| formula | space group | system | method | remark | result |
|---|---|---|---|---|---|
| ordered Na₀.₂₅Li₀.₅K₀.₂₅I | I4̄2m | - | SevenNet-0 (machine-learned potential) | without LO-TO splitting | top optical phonon 257 cm-1 |
| ordered Ta₀.₅Nb₀.₅Mo | Fm3̄m | - | PBEsol | - | lowest optical phonon at the zone centre (negative if imaginary) 192.6 cm⁻¹; electron-phonon coupling constant λ 0.264; electrons' mean free path at 300 K 16.42 nm |
| SrGeN₂ | I4̄2d | - | r2SCAN | - | mean electronic relative permittivity 5.274; long-wavelength refractive index (mean over directions) 2.297; birefringence (extraordinary less ordinary index) -0.109 |
| CaZnRuSi₂ | I4̄m2 | - | MACE-MPA-0 (machine-learned potential) | - | elastic constant C44 67.39 GPa; Poisson's ratio (Hill average) 0.298; longitudinal speed of sound in a polycrystal 5.869 km/s; transverse speed of sound in a polycrystal 3.150 km/s; elastic Debye temperature 407.5 K |
| Ta₂Mo₄C₃N₃ | P3m1 | - | r2SCAN | - | density 11.04 g/cm³; mean distance to the nearest neighbour 2.164 Å; lattice constant a 2.945 Å; lattice constant c 16.50 Å; mean distance from the Mo site to its 6 nearest neighbours 2.168 Å |
| ordered Cs₀.₅Rb₀.₅PbCl₃ | Pmn2₁ | - | DSH | - | computed smallest direct gap 5.679 eV |
| Sc₂SbAsSe₆ | Pm | - | r2SCAN | - | energy of formation -1.04 eV/atom |
| CsCu2BiCl6 | R-3 | -2% uniaxial strain along [0001] | r2SCAN | - | computed smallest direct gap 2.285 eV |